formula, symmetry, method, remark, result
GaMn4Ta, "F-43m, No. 216", r2SCAN meta-GGA, "metallic, and in good metals electrons carry most of the heat", bulk over shear modulus 1.63; longitudinal sound speed 4.96 km/s; transverse sound speed 2.88 km/s; mean sound speed 3.20 km/s; Debye temperature 402 K; minimum lattice thermal conductivity 1.1 W/(m K)
AgAlGaZn2, "P21/m, No. 11", r2SCAN meta-GGA, -, "electrons per atom (filled shells, Ag 4d) 9.8; band centre from the Fermi level (filled shells, Ag 4d) -5.48 eV; electrons per atom (filled shells, Zn 3d) 10; band centre from the Fermi level (filled shells, Zn 3d) -7.90 eV; electrons per atom (filled shells, Ga 4s) 1.3; band centre from the Fermi level (filled shells, Ga 4s) -6.66 eV"
CsGa2H8Rb, "R-3m, No. 166", r2SCAN meta-GGA, -, volume 19 Å³ per atom
Au3RhY4, "P4/mmm, No. 123", r2SCAN meta-GGA, -, reflectance (450 nm) 31 %; reflectance (550 nm) 37 %; reflectance (633 nm) 53 %; reflectance (650 nm) 56 %
Cr5W, "Cmmm, No. 65", r2SCAN meta-GGA, -, colour CIELAB (L*) 81; colour CIELAB (a*) -2; colour CIELAB (b*) 1; colour CIELAB (C*) 2
Ag3Po2Cl2, C2/m, r2SCAN+rVV10, -, mean Bader charge (Ag) 0.39 e; mean Bader charge (Po) 0.02 e; mean Bader charge (Cl) -0.61 e
BrGeI2Rb, "Cm, No. 8", r2SCAN+rVV10, -, volume 39 Å³ per atom
Ni2PdV, "I4/mmm, No. 139", r2SCAN meta-GGA, -, reflectance (450 nm) 72 %; reflectance (550 nm) 69 %; reflectance (633 nm) 68 %; reflectance (650 nm) 68 %
Sc2Te5O13, P-1, r2SCAN+rVV10, -, distance to the next valence band 0.01 eV
Fr2O7Pu2, "C2/m, No. 12", r2SCAN meta-GGA, -, formation energy -2.6 eV per atom
Nb2NiSe6, "C2/m, No. 12", r2SCAN+rVV10, -, elastic constant (C11) 40.5 GPa; elastic constant (C12) 12.8 GPa; elastic constant (C13) 18.6 GPa; elastic constant (C22) 145 GPa; elastic constant (C23) 26.5 GPa; elastic constant (C33) 140 GPa
AgGaGeSe4, "I-4, No. 82", r2SCAN+rVV10, -, mean Bader basin volume (Ag) 22.7 Å³; mean Bader basin volume (Ga) 14.7 Å³; mean Bader basin volume (Ge) 15.8 Å³; mean Bader basin volume (Se) 31.1 Å³